DFT results

Within Stillinger-Weber (force field), Hg6SSe5 [R3] is found to have an atomic volume of 27.6 A^3/atom.